First-principles data

Q: What does PET-OMat-S (machine-learned potential) give for Th2Zn in I4/mcm (remark: without LO-TO splitting)?
A: The highest phonon wavenumber at q = 0 (without LO–TO splitting) is 149 cm-1.

Q: What does DFT-PBEsol give for Cr2MoO9 in P4/mmm?
A: The density ρ is 3.884 g/cm^3, the mean nearest-neighbour distance is 1.812 Å, the a-axis length is 3.671 Å, the c lattice constant is 10.91 Å and the avg. NN distance at the Cr site (6 neighbors) is 1.817 Å.

Q: What does MACE-MPA-0 (machine-learned potential) give for MoNb2O8V in Pm, No. 6 (uniaxial strain ε = -1% along [100]) (remark: doubtful: it relaxed to a cell whose proportions differ from the given one's by over 8%)?
A: The E_strain is 0.329 meV atom⁻¹ and the uniaxial tensile stress (negative in compression) is -0.865 GPa.

Task: estimate the PBE0@PBE result for Ta2O5 (tantalum pentoxide) in Cm, No. 8.
Answer: calculated band gap 5.60 eV
Experimentally, Ta2O5 (phase not stated) has a band gap of 4.2 eV (300 K).

Q: What does DFT (LDA) give for NaI in Fm-3m?
A: The harmonic mean of the directional hole effective masses is 0.666 m_0.

Q: What does AM05 give for HfNb3 in P4/mmm, No. 123 (remark: without LO-TO splitting)?
A: The highest phonon wavenumber at q = 0 (without LO–TO splitting) is 205 cm-1.

Task: estimate the DFT-PBEsol result for Cs2O6S2Zn in R-3m, No. 166.
Answer: mean atomic volume 16.5 Å³ per atom

Q: What does PET-OMat-S (machine-learned potential) give for CsAu in Pm-3m (on the lattice of RbAu) (remark: without LO-TO splitting)?
A: The highest phonon wavenumber at q = 0 (without LO–TO splitting) is 63 cm-1.

Task: estimate the PET-OMat-S (machine-learned potential) result for Ge2Pt6Si in P-6, No. 174.
Answer: mean atomic volume 15.6 Å³ per atom

Q: What does DFT-PBEsol give for AlGaIn2P4 in Cm, No. 8 (remark: doubtful: it includes the strain energy of another functional's geometry)?
A: The heat of formation is -0.34 eV atom⁻¹.

Q: What does DFT-PBEsol give for CuInO8W2 in P2, No. 3 (uniaxial strain ε = +1% along [001]) (remark: doubtful)?
A: The effective mass of electrons is 2.02 m_0.

Q: What does rSCAN give for a freestanding sheet of HfSe2Sn2Te4 (with the lattice vectors of Sn2GeTe4Se2)?
A: The work function is 5.39 eV.